Calculated properties

- 4H-carborundum in P63mc, No. 186, (0001)-plane biaxial strain: -1.5%: Vashishta (force field) strain energy 6.851 meV/atom, avg. in-plane stress (+ = tension) -7.325 GPa
- D019 Ti3Ga, strained +1.5% in shear between [11-20] and [0001]: GGA-PBEsol strain energy 0.664 meV/atom, shear stress 0.903 GPa
- Ga2Al3P3As2 in Cm, No. 8, (100)-plane biaxial strain: -1.5%: GFN1-xTB (tight binding) strain energy 4.096 meV/atom, avg. in-plane stress (+ = tension) -2.027 GPa
- MgCd2S3 in P63mc, No. 186, (10-10)-plane biaxial strain: +1%: PET-MAD-S 1.6 (machine-learned potential) strain energy 1.265 meV/atom, avg. in-plane stress (+ = tension) 0.801 GPa